{"compound": "CFe2Ge2ScY", "space_group": "No. 8", "system": "(010)-oriented surface, film thickness 7.7 Å", "method": "HSE03", "net spin moment [Bohr magnetons per atom]": 0.60}
{"compound": "As4Ga4InSb", "space_group": "No. 44", "system": "(100)-oriented surface, film thickness 6.2 Å", "method": "PET-OMAD-S (machine-learned potential)", "surface energy γ [J/m²]": 0.59}
{"compound": "Pt2SnU", "space_group": "No. 194", "system": "indium at the tin position, 1/8 substitution", "method": "rVV10", "remark": "doubtful", "substitutional energy [eV]": 0.04}
{"compound": "Au6InPd", "space_group": "No. 69", "method": "MS-PBEl", "density of states within about 0.4 eV of the Fermi energy [states/eV per atom]": 0.338}
{"compound": "Be3Mn4O12SSi3", "space_group": "No. 218", "method": "PET-OMat-S (machine-learned potential)", "remark": "not the ground state", "G_H [GPa]": 44.25, "aggregate Young's modulus Y (VRH) [GPa]": 117.1, "elastic stiffness coefficient c11 [GPa]": 159.1, "elastic stiffness coefficient c12 [GPa]": 86.03, "elastic stiffness coefficient c44 [GPa]": 50.29, "Poisson's ratio (Voigt–Reuss–Hill average)": 0.323}
{"compound": "CuLaSrTe3", "space_group": "No. 11", "system": "(010)-oriented surface, film thickness 8.7 Å", "method": "PBEsol", "ionization potential (IP) [eV]": 4.69}
{"compound": "AsB4P2Sb", "space_group": "No. 8", "system": "(010)-oriented surface, film thickness 8.4 Å", "method": "PBEsol", "conduction band minimum below the vacuum level [eV]": 4.95}
{"compound": "AlFe2Si", "space_group": "No. 221", "system": "neutral iron-on-aluminum antisite defect (8-fold site), cell size N_atoms = 32", "method": "PBEsol", "density of states within about 0.4 eV of the Fermi energy [states/eV per atom]": 0.777, "spin polarization near E_F [%]": -0.25, "total magnetic moment per cell [Bohr magnetons]": 2.898, "maximum spin magnetic moment on a single atom [Bohr magnetons]": 2.224}